Formula  Symmetry  Case  Functional  Remark  Result
reaction MoHCp2Cl* → MoCp2Cl* + H* on Mo(110)  -  -  harmonic transition-state theory on rev-vdW-DF2  this method missed its lab check on barriers; an adsorbate's ring lies on the surface, and has nearly left its metal  log10 of the forward rate constant in s⁻¹ (200 °C) 11.3; log10 of the forward rate constant in s⁻¹ (300 °C) 11.7; log10 of the forward rate constant in s⁻¹ (400 °C) 11.9; log10 of the backward rate constant in s⁻¹ (300 °C, per site at unit coverages) 11.6
reaction CHCHCCHCHCHO* + O* → CHCHCCHCHCO* + OH* on the Rh(100) surface  -  -  harmonic transition-state theory on RPBE//rev-vdW-DF2  -  log10 of the forward rate constant in s⁻¹ (200 °C, per site at unit coverages) 3.1; log10 of the forward rate constant in s⁻¹ (300 °C, per site at unit coverages) 4.8; log10 of the forward rate constant in s⁻¹ (400 °C, per site at unit coverages) 6.0; log10 of the backward rate constant in s⁻¹ (300 °C, per site at unit coverages) -0.5
the gas-phase protolysis NiCl2 + HI → NiClI + HCl  -  -  ωB97X-D3(BJ)  -  reaction entropy at 298 K and 1 bar 3.5 J/(mol K); zero-point contribution to the reaction enthalpy 2.4 kJ/mol
a bilayer of WSSe (Se-W-S from the bottom) on WSSe (S-W-Se from the bottom) in AbA BcB stacking  -  under a vertical pressure of 1 GPa, sites lettered from the bottom, anions in capitals  DFT (LDA)  not checked against measurements  interlayer spacing between the facing atomic planes 3.018 Å; electrostatic potential step (vacuum above minus below) -63.0 mV; interlayer shear mode of rigid layers 19.9 cm-1; interlayer breathing mode of rigid layers 32.2 cm-1; splitting of the top two valence bands at K 84 meV; mean electrostatic potential at the upper layer's atoms minus the lower's -59.0 mV
ordered In0.25Al0.75P  P-43m, #215  Cr at the Al position (Cr_Al), alloy with ordered site occupancies  DD-RSH-CAM  a charge may not be stable; this method missed its lab check  highest stable charge 1 e
hydroxylated wz-ZnO ((10-10)) with surface densities of 3.0 terminal OH, 3.0 bridging OH and 3.0 H2O per nm²  -  reaction O-H* + Si2Cl6 → O-Si(SiCl3)Cl2* + HCl (first ligand exchange; SiCl3 = trichlorosilyl), 1.34 nm² surface cell  rev-vdW-DF2//r²SCAN+rVV10  r2SCAN+rVV10 missed its lab check on barriers; a barrierless path may exist; a lower path may exist; a more strongly bound state lies off this path  activation barrier (from the adsorbed state) 0.40 eV
borophosphosilicate glass with three B and two P to 14 Si (modelled as Si28B6P4O75)  -  reaction B-O + HBr → B-Br + H-O of one molecule with one B-O bond, at one 1.36 Å bond picked as typical, with the attacked B bonded to 3 O, and the leaving O to 1 B and 1 Si at an angle of 137° to the bond  r²SCAN+rVV10  not checked against measurements; the glass is a bond-switching model  energy of the molecule beside the bond before it reacts (relative to the free gas and the empty glass) 0.13 eV
CH3CH(CH3)OH adsorbed on Ru(0001) precovered with 5.9 Cl per nm²  -  1.02 nm² cell  rev-vdW-DF2  -  net Bader charge on the adsorbate 0.07 e; work function change on adsorption -0.68 eV; highest harmonic wavenumber of the adsorbate 3539 cm-1